Simulation summary

[MACE-MPA-0 (machine-learned potential)] Ti5Ni6Al intermetallic (Immm): VRH shear modulus G = 41.63 GPa, Young's modulus E in the Hill approximation = 114.0 GPa, Poisson's ratio (Voigt–Reuss–Hill average) = 0.370, vL (polycrystal) = 5.586 km/s, polycrystalline transverse sound velocity = 2.541 km/s, ΘD (elastic) = 360.2 K